gas-phase abstraction Pt(MeCp)(CH3)3 + OH → Pt(cyclo[C(CH2)CHCHCHCH])(CH3)3 + H2O / PBE0-D3(BJ)//ωB97X-D3(BJ) (remark: the same calculation in ωB97M-V missed its lab check on activation energies) / 298 K activation enthalpy for the doublet channel measured from the separated-reactant asymptote: -18.4 kJ/mol
gas-phase reaction MoO2(iPr-amd)2 + H2 → MoO2H(iPr-amd) + HiPr-amd, iPr-amd: N,N'-diisopropylacetamidinato / ωB97M-V//PBE0-D3(BJ) (remark: not checked against measurements) / one-step activation enthalpy at 298 K relative to the separated reactants: 145.7 kJ/mol / single-step activation free energy from separated reactants at 298 K and 1 bar: 186 kJ/mol / single-step activation free energy from separated reactants at 500 K and 1 bar: 213 kJ/mol / single-step activation free energy from separated reactants at 700 K and 1 bar: 240 kJ/mol